Simulation summary

With transition-state theory on r²SCAN+rVV10, we obtain for the reaction O-[C5H13O2Si]* + HfCl4 → O-HfCl3* + [C5H13O2Si]Cl at a full inhibitor layer of trimethoxy(propyl)silane (bound by Si(nPr)(OMe)3 + H* → SiC5H13O2* + CH4O; 2.8 per nm²) on amorphous SiO2 film surface with an areal OH density of 4.1/nm² (in-plane cell area 1.45 nm², pressure of the gas 10 Pa) (remark: not checked against measurements; one patch of a glass that a learned potential made; the slab has a lower form; with estimated vibrations) a log10 of the net rate per site in s⁻¹, ignoring competing reactions (150 °C) of -23.4, a log10 of the net rate per site in s⁻¹, ignoring competing reactions (250 °C) of -19.4 and a log10 of the net rate per site in s⁻¹, ignoring competing reactions (350 °C) of -16.6.
Calculations on an In atom (bonded to 5 O at 2.05 to 2.20 Å) in amorphous InGaZnO4 with a low mass density of 4.75 g cm⁻³ (non-defective cell, melt-quench realization 5) with LAK on r²SCAN geometries (remark: such values missed their lab check, which had only other elements; a learned potential made the glass) yield a quadrupole coupling C_Q of ¹¹⁵In of 222 MHz.
With ωB97M-V/C-PCM//B3LYP-D4, we obtain for the aqueous cleavage of the B-N bond of B(OH)2-NHB(NH2)2 (a cluster model of boron nitride) by H3PO4 (3 added explicit waters, c(etchant) = 1 mol/L, along the associative path) (remark: this method missed its lab check) a Gibbs energy barrier at 25 °C (largest rise from the reactants or any minimum reached first) of 39.8 kJ/mol and a log10 of the Eyring rate per bond in s⁻¹ (25 °C, 1 mol/L of etchant) of 5.8.
With HSE06 on r²SCAN geometries, we obtain for an O atom (bonded to 1 In and 3 Zn; 3.08 Å from the defect) at interstitial H (charge -1; as a hydroxyl; nearest metals Zn at 2.5 Å, Zn at 2.5 Å, Zn at 2.7 Å, In at 2.9 Å and Zn at 3.1 Å) in a-In-Zn-O (cation ratio In:Zn = 1:2) (remark: such values missed their lab check; a learned potential made the glass; it may ionize in a larger cell; metals trap two of the electrons, and in HSE06 such forms are almost never as stable as charge +1; includes a lasting rearrangement of the glass) a quadrupole coupling C_Q of ¹⁷O of 3.04 MHz.
With HSE06 hybrid DFT, we obtain for polar orthorhombic (Pca21) HfO2 with Lu on 3.12% of the cation sites and Ta on 3.12% of the cation sites (stress-free, one quasi-random Hf30LuTaO64 cell, single domain, axis 1 the long one and 3 along the polarization as counted from fluorite) (remark: not checked against measurements) an elastic constant C11 of 372 GPa, an elastic constant C22 of 419 GPa, an elastic constant C33 of 410 GPa, an elastic constant C23 of 132 GPa, an elastic constant C13 of 104 GPa and an elastic constant C12 of 141 GPa.
Calculations on an O atom (bonded to 1 In and 3 Zn; 3.32 Å from the defect) at interstitial H (charge -1; as H on metal; nearest metals Zn at 1.6 Å, Zn at 1.9 Å, Zn at 2.1 Å, Zn at 2.3 Å and Zn at 3.0 Å) in non-crystalline In–Ga–Zn oxide with [In]:[Ga]:[Zn] = 2:1:3 with HSE06 on r²SCAN geometries (remark: such values missed their lab check; a learned potential made the glass; usually not the lowest form at this charge) yield a quadrupole coupling C_Q of ¹⁷O of 3.66 MHz.
Calculations on a free-standing (001) slab, 1.25 nm thick, of TiSi (titanium monosilicide) in Pnma, No. 62 (thickness 20 atomic layers, two mixed Si/Ti surfaces, each cut 1.13 Å above the underlying Si/Ti layer) with RPBE on rescaled r²SCAN geometries yield a density of states at the Fermi level of 0.743 states/(eV atom).
With r²SCAN on HSE06 geometries, we obtain for a complex of substitutional Sn on the Ga site and a Ga-site vacancy in GaN (gallium nitride) (charge -1, spin 1/2, about C1 symmetry, nucleus: Sn with 4 N at 1.96 to 2.11 Å, part of the defect, 4.63 Å from the atom with the most spin) (remark: the isotropic part lacks core polarization) an isotropic ¹¹⁹Sn hyperfine coupling a of 11.8 MHz and an axial ¹¹⁹Sn hyperfine coupling b (A∥ = a + 2b) of -0.47 MHz.
With r²SCAN+rVV10//rev-vdW-DF2, we obtain for the MoO2Cl2/CH3OH process for Mo, MoO2Cl2(g) + 3 CH3OH(g) → Mo(s) + 3 HCHO(g) + 2 HCl(g) + 2 H2O(g) (remark: this method missed its lab check, putting depositions too far uphill) an electronic reaction energy of 4.31 eV, a reaction free energy with each gas at 1 bar (200 °C) of 1.96 eV, a reaction free energy with each gas at 1 bar (300 °C) of 1.56 eV and a reaction free energy with each gas at 1 bar (400 °C) of 1.16 eV.
Calculations on the aqueous cleavage of the Ge-H bond of GeH(SiH3)(OH)-H (a cluster model of SiGe) by F⁻ (3 further explicit waters, etchant at 1 mol/L, associative path) with PBE0-D3(BJ)/SMD//B3LYP-D4 (remark: this method missed its lab check) yield a Gibbs energy of the reactant complex relative to the separated reactants (25 °C) of 23.6 kJ/mol, a Gibbs energy of the first intermediate relative to the separated reactants (adduct, 25 °C) of 47.6 kJ/mol, a Gibbs energy of the second intermediate relative to the separated reactants (with the bond broken and a new group on the center, 25 °C) of 136.0 kJ/mol, a Gibbs energy of the third transition state relative to the separated reactants (H transfer, 25 °C) of 134.3 kJ/mol and a Gibbs energy of the product complex relative to the separated reactants (25 °C) of 38.0 kJ/mol.
With LAK on r²SCAN geometries, we obtain for an O vacancy (charge +1; the missing O was bonded to 4 Zn; nearest metals Zn at 1.8 Å, Zn at 2.0 Å, Zn at 2.2 Å, Zn at 2.7 Å and Zn at 3.6 Å) in a-Ga-Zn-O (cation ratio Ga:Zn = 1:5) (remark: not checked against measurements; a learned potential made the glass; this form is never the stable one in HSE06) a standard deviation of the whole ESR pattern from In, Ga and H hyperfine splittings of 0.4 mT, a standard deviation of the whole ESR pattern from In, Ga and H hyperfine splittings (without the nucleus that adds most) of 0.2 mT and a participation ratio of the spin (as a share of a cell of about 150 atoms) of 0.079.
With HSE06 on r²SCAN geometries, we obtain for an O atom (bonded to 1 In, 1 Ga and 2 Zn; 3.61 Å from the defect) at interstitial H (charge +1; as a hydroxyl; nearest metals Zn at 2.3 Å, Zn at 2.3 Å, In at 2.6 Å, Ga at 2.8 Å and In at 3.0 Å) in amorphous In-Ga-Zn oxide (In:Ga:Zn = 2:1:1) (remark: such values missed their lab check; a learned potential made the glass) a quadrupole coupling C_Q of ¹⁷O of -1.57 MHz.
Calculations on the second transition state in the aqueous cleavage of the In-N bond of In(OH)2(H2O)-NHIn(OH)2(H2O) (a cluster model of InN) by HF2⁻ (3 further explicit waters, etchant at 1 mol/L, a path on which the metal first binds the new group; at this point: In-F forms) with B3LYP-D4/C-PCM yield a In-N distance (bond to the leaving group) of 2.185 Å, a magnitude of the imaginary frequency of 89 cm-1, a In-F distance (forming bond) of 3.011 Å and an angle between the forming bond and the bond to the leaving group of 164 degrees.
Calculations on a complex of substitutional As on the Ge site and substitutional F on the O site in tetragonal germanium dioxide (lowest formation energy configuration for each q) with r2SCAN meta-GGA (remark: the pair may not be bound; not checked against measurements) yield a relaxation volume (charge +2, Fermi level at the valence band top) of 2.8 Å³, a relaxation volume (charge +2, Fermi level at the conduction band bottom) of 19.2 Å³, a slope of the formation energy with tensile biaxial strain in the (001) plane (charge +2, Fermi level at the valence band top) of -85 meV/% and a slope of the formation energy with tensile strain under uniaxial stress along [100] (charge +2, Fermi level at the valence band top) of -23 meV/%.
Calculations on the reaction C2H5S* → C2H4 + SH* at a full inhibitor layer of ethanethiol (bound by EtSH → C2H5S* + ½ H2; 6.1 per nm²) on bare W(110) (1.48 nm² cell) with r²SCAN+rVV10 yield a length of the new H-S bond in the product of 1.37 Å.
With HSE06 on r²SCAN+rVV10 geometries, we obtain for the 180-degree domain wall lying in (010) in ferroelectric Pca21 ZrO2 (tetragonal-like pattern retained with a half-cell shift of the polar layers, biaxial strain of +1% normal to the polar axis) (remark: not checked against measurements) a wall energy of 213.2 mJ/m² and a barrier for the whole wall to move one step (with oxygen staying in its cation tetrahedron) of 59.4 mJ/m².
With r2SCAN meta-GGA, we obtain for antipolar orthorhombic (Pbca) Hf0.5Zr0.5O2 doped with 6.25 cat.% Gd, charge-compensated by oxygen vacancies on 1.56% of the O sites (-1% biaxial strain relative to the polar phase's (111) plane, lowest-energy orientation for this phase, one Hf15Zr15Gd2O63 SQS cell) (remark: not checked against measurements) an energy relative to the polar Pca21 film of -8.9 meV per formula unit.
Calculations on gaseous BCl2(NH2) (name: aminodichloroborane) with r²SCAN-D4//ωB97X-D3(BJ) (remark: this method's mean absolute error is over its lab check's limit) yield a vertical ionization energy of 10.56 eV.
Calculations on the first transition state in the aqueous oxidation of the Ga-As bond of Ga(OH)2(H2O)-AsH2 (a cluster model of GaAs) by H2O2 (4 further explicit waters, etchant at 1 mol/L, multistep oxidation; at this point: As-O forms, O-O breaks and 2 H transfers) with ωB97M-V/SMD//B3LYP-D4 (remark: probably too high, as this functional overestimates saddles with a long O-O bond) yield a Ga-As Wiberg bond order (bond to the leaving group) of 0.88, an intrinsic atomic orbital charge on the central Ga of 1.10 e and an intrinsic atomic orbital charge on the leaving As of 0.05 e.
Calculations on gaseous Ir(MeCp)(CO) (name: carbonyl(methylcyclopentadienyl)iridium) with binary-encounter-Bethe (BEB) theory on Hartree-Fock orbitals with an ωB97M-V threshold (remark: not checked against measurements; Hartree-Fock's electronic state may differ from DFT's; a ground state's spin is unsure) yield a total electron-impact ionization cross section at 8 eV of 0.203 Å², a total electron-impact ionization cross section at 10 eV of 0.841 Å², a total electron-impact ionization cross section at 12 eV of 1.88 Å², a total electron-impact ionization cross section at 15 eV of 3.80 Å², a total electron-impact ionization cross section at 20 eV of 7.86 Å² and a total electron-impact ionization cross section at 30 eV of 14.3 Å².
Calculations on a Tc substitutional in C (carbon) in Fd-3m, No. 227 (lowest formation energy configuration for each q) with HSE06 hybrid DFT yield a transition level above the valence band top at a hydrostatic volume change of -1.5% (0/-1) of 2.983 eV, a transition level above the valence band top at a hydrostatic volume change of +1.5% (0/-1) of 2.970 eV, a transition level above the valence band top at -2% biaxial strain in the (001) plane in the most favourable orientation (0/-1) of 2.977 eV, a transition level above the valence band top at +2% biaxial strain in the (001) plane in the most favourable orientation (0/-1) of 2.783 eV, a transition level above the valence band top at -1% strain under uniaxial stress along [110] in the most favourable orientation (0/-1) of 2.961 eV and a transition level above the valence band top at +1% strain under uniaxial stress along [110] in the most favourable orientation (0/-1) of 2.925 eV.
With vdW-DF2, we obtain for C2H4 on unpassivated, bare Ta(110) (not dissociated, surface concentration 0.81E14 cm-2) (remark: at best metastable, as a reacted form is lower in r2SCAN+rVV10) a shortest bond from adsorbate C to surface Ta of 2.33 Å.
With rev-vdW-DF2//r²SCAN+rVV10, we obtain for H2S adsorbed at the bare (100) facet of NiO (not dissociated, surface concentration 0.73E14 cm-2) (remark: not checked against measurements; no Hubbard U) an adsorption energy (negative if bound) of -0.68 eV.
With ωB97M-V//ωB97X-D3(BJ), we obtain for the gas-phase reaction Mo(CO)5 + Si(OH)(OSiH3)3 → MoH(OSi(OSiH3)3)(CO)5 (second reactant: a molecular model of a lone silanol; surface modeled: silica) (remark: not checked against measurements) an activation enthalpy at 298 K (from separated reactants, singlet path) of 61.2 kJ/mol.